[r2SCAN] cubic WCr4Ga (F-43m, cubic): calculated band-gap energy = 0.00 eV
[HSE06] cubic K2LiCuF6 (Fm-3m, cubic): calculated band-gap energy = 3.96 eV
[HSE06] TlCuPuS3 (Cmcm): calculated band-gap energy = 0.98 eV
[HSE06] orthorhombic NaCuAs2Se4 (Fmm2, orthorhombic): calculated band-gap energy = 0.00 eV
[r2SCAN] orthorhombic Au4Sn3Bi (Cmmm, orthorhombic): calculated band-gap energy = 0.00 eV
[HSE06] RbLiInF5 (C2/c): calculated band-gap energy = 7.38 eV
[GW (G0W0 from r2SCAN)] BaTiOF4 (Pbcm): calculated band-gap energy = 6.22 eV
[r2SCAN] rhombohedral CaSn2 (R-3m, rhombohedral): calculated band-gap energy = 0.00 eV
[HSE06] trigonal PdCrPaO6 (P-31c, trigonal): calculated band-gap energy = 2.28 eV
[r2SCAN] CaScMg6 (P4/mmm): calculated band-gap energy = 0.00 eV
[HSE06] monoclinic NaAgBe2F6 (C2/c, monoclinic): calculated band-gap energy = 5.32 eV
[HSE06] tetragonal Mg14NiMnO16 (P4/mmm, tetragonal): calculated band-gap energy = 3.94 eV